Cs$_{3}$YU$_{2}$Te$_{6}$ (C2/m); r²SCAN+rVV10; nearest neighbours (Y–Te): 3.12 Å; nearest neighbours (U–Te): 3.19 Å; nearest neighbours (Cs–Te): 3.77 Å
Ti$_{10}$AuSb$_{5}$ (I422); DFT-r2SCAN; nearest neighbours (Au–Sb): 2.66 Å; nearest neighbours (Ti–Ti): 2.66 Å; nearest neighbours (Ti–Sb): 2.77 Å
CaPaCl$_{6}$ (R$\bar{3}$); r²SCAN+rVV10; nearest neighbours (Pa–Cl): 2.65 Å; nearest neighbours (Ca–Cl): 2.73 Å
Zr$_{3}$Fe$_{3}$N (Fd$\bar{3}$m); DFT-r2SCAN; nearest neighbours (Zr–N): 2.25 Å; nearest neighbours (Fe–Fe): 2.53 Å
C$_{10}$S$_{2}$Cl$_{6}$ (Pc); r²SCAN+rVV10; nearest neighbours (C–C): 1.38 Å; nearest neighbours (C–Cl): 1.71 Å; nearest neighbours (C–S): 1.74 Å
Ta$_{2}$Rh$_{3}$Pt$_{4}$ (C2/m); DFT-r2SCAN; nearest neighbours (Ta–Rh): 2.68 Å; nearest neighbours (Pt–Pt): 2.73 Å; nearest neighbours (Rh–Pt): 2.75 Å
Nb$_{6}$VCu (I4/mmm); DFT-r2SCAN; nearest neighbours (Nb–Cu): 2.77 Å; nearest neighbours (Nb–V): 2.77 Å; nearest neighbours (Nb–Nb): 2.79 Å
Y$_{3}$Au$_{3}$Al$_{8}$ (C2/m); DFT-r2SCAN; nearest neighbours (Au–Al): 2.55 Å; nearest neighbours (Al–Al): 2.65 Å; nearest neighbours (Y–Al): 3.07 Å